1. CaSr<sub>2</sub>Zn<sub>3</sub> (P4/mmm): SevenNet-0 (machine-learned potential) lowest optical phonon at the zone centre (negative if imaginary) 45.72 cm⁻¹
2. HfPd<sub>2</sub>Zr<sub>3</sub> (P4mm): SevenNet-0 (machine-learned potential) lowest optical phonon at the zone centre (negative if imaginary) 49.58 cm⁻¹
3. BaLa<sub>2</sub>Se<sub>3</sub> (P-3m1), +2.4% shear strain between [11-20] and [0001]: r²SCAN lowest optical phonon at the zone centre (negative if imaginary) 69.46 cm⁻¹
4. B<sub>3</sub>N<sub>2</sub>P (I-4m2), at 5 GPa: PBEsol lowest optical phonon at the zone centre (negative if imaginary) 348.9 cm⁻¹, mean lattice thermal conductivity at 300 K 232.5 W/(m K), lattice thermal conductivity across the c axis at 300 K 260.1 W/(m K), mean lattice thermal conductivity at 300 K with a single isotope of each element 257.5 W/(m K)
5. CdGe<sub>2</sub>O<sub>5</sub> (C2/c): HSE06 lowest optical phonon at the zone centre (negative if imaginary) 20.81 cm⁻¹
6. Na2ZnPbSeS3 (Cm): PBEsol lowest optical phonon at the zone centre (negative if imaginary) 50.25 cm⁻¹
7. TiZn<sub>3</sub>Zr<sub>4</sub> (P4/mmm): PET-OMat-S (machine-learned potential) lowest optical phonon at the zone centre (negative if imaginary) 65.28 cm⁻¹
8. Ga<sub>2</sub>MgSr (Fm-3m): PBEsol lowest optical phonon at the zone centre (negative if imaginary) 87.76 cm⁻¹
9. La2Pt2Al (Immm): r²SCAN lowest optical phonon at the zone centre (negative if imaginary) 78.54 cm⁻¹
10. Ni3Sn (P63/mmc): HSE06 lowest optical phonon at the zone centre (negative if imaginary) 101.2 cm⁻¹
11. Pt<sub>4</sub>RuTa (F-43m): r²SCAN lowest optical phonon at the zone centre (negative if imaginary) -64.53 cm⁻¹
12. O<sub>5</sub>Sc<sub>2</sub>SeSr<sub>3</sub> (P4/mmm): MACE-MPA-0 (machine-learned potential) lowest optical phonon at the zone centre (negative if imaginary) -48.49 cm⁻¹
13. As<sub>4</sub>Ga<sub>5</sub>N (R3m): r²SCAN lowest optical phonon at the zone centre (negative if imaginary) 46.06 cm⁻¹
14. tetragonal TiTlAuAg$_{2}$Te$_{4}$ (P-42m, tetragonal): PBEsol lowest optical phonon at the zone centre (negative if imaginary) 31.37 cm⁻¹
15. SrPtTeO6 (P312), -4.5% biaxial strain in the (0001) plane, other dimensions held: r²SCAN+D3(BJ) lowest optical phonon at the zone centre (negative if imaginary) 151.4 cm⁻¹, mean electronic relative permittivity 3.965, long-wavelength refractive index (mean over directions) 1.991, birefringence (extraordinary less ordinary index) -0.297
16. Ca<sub>2</sub>O<sub>3</sub>Zn (P2<sub>1</sub>/m): HSE06 lowest optical phonon at the zone centre (negative if imaginary) 34.99 cm⁻¹